compound	symmetry	case	functional	remark	result
Al₄Ca	No. 139	(100) surface, 6.4 Å film	DFT-PBEsol	-	D(E) averaged from about 0.2 eV below to about 0.2 eV above EF 0.544 states/eV per atom
Ti₆C₂N	No. 136	(100) surface, 7.4 Å film	HISS	-	D(E) averaged from about 0.2 eV below to about 0.2 eV above EF 0.436 states/eV per atom
PdCoTiZr	-	(110)-cut slab, about 8 Å thick (on the ordered crystal's own axes), with Fe for the outermost Co	DFT-PBEsol	-	D(E) averaged from about 0.2 eV below to about 0.2 eV above EF 0.819 states/eV per atom
ZnSc₆Te₂	No. 189	(101̄0) surface, 20.0 Å film	r2SCAN+SOC	-	D(E) averaged from about 0.2 eV below to about 0.2 eV above EF 1.076 states/eV per atom
CoMn₂V	No. 225	(110) surface, 8.0 Å film	MS-PBEl	doubtful	D(E) averaged from about 0.2 eV below to about 0.2 eV above EF 0.483 states/eV per atom; spin polarization P close to the Fermi level -5.84 %; largest on-site spin moment 3.406 μB
cobalt monosilicide	No. 14	-	DFT-HSE06	-	D(E) averaged from about 0.2 eV below to about 0.2 eV above EF 0.075 states/eV per atom
In3Se2	Fdd2	-	DFT (LDA)	-	D(E) averaged from about 0.2 eV below to about 0.2 eV above EF 0.205 states/eV per atom
TiHf₂Se₄Te₂	No. 12	atomically thin sheet, 2 layers	r2SCAN+D3(BJ)	-	D(E) averaged from about 0.2 eV below to about 0.2 eV above EF 0.229 states/eV per atom